The band of the Si-O stretch of OH bonded to Si (mixed with the motion of the slab's own bonds; the lower in wavenumber of 2 such; one mode per cell) at the reacting site after the step O-SiMe3* + AlMe2(OiPr) → O-AlMe(OiPr)* + SiMe4 (earlier: SiMe3(NMe2) binds at O-H and loses NMe2 as HNMe2) on α-cristobalite SiO2(101) with 4.9 single silanols per nm² (1.6 nm² cell) was studied in GGA-PBEsol (remark: not checked against measurements; the product may have lower forms; rough, from few k-points), where its I_IR per cell (in-plane, x + y) equals 130 km/mol.